First-principles data

tetragonal Sc₂Si₂O₇ (#96) | DFT-r2SCAN | calculated band-gap energy: 5.14 eV
orthorhombic Mg₂SiO₄ (#51) | DFT-HSE06 | calculated band-gap energy: 5.54 eV [measured: Mg2SiO4 (forsterite, olivine, Pnma): band gap = 8.8 eV (approximate)]
orthorhombic Li₂GeSe₃ (#36) | DFT-HSE06 | calculated band-gap energy: 2.58 eV
α-Na₂S₂ | DFT-HSE06 | calculated band-gap energy: 1.91 eV
tetragonal ordered GaSb₀.₅P₀.₅ (#122) | DFT-r2SCAN | calculated band-gap energy: 1.20 eV
orthorhombic Cd₃Be₁₂PoTe₁₄ (#44) | DFT-r2SCAN | calculated band-gap energy: 1.51 eV
tetragonal ordered Mg₀.₂₅Cd₀.₂₅Zn₀.₅BeTe₂ (#81) | DD-RSH-CAM with spin-orbit coupling | calculated band-gap energy: 2.85 eV
monoclinic Nd₂Zn₂SbAsO₂ (#10) | DFT-HSE06 (remark: 4f levels left out) | calculated band-gap energy: 1.00 eV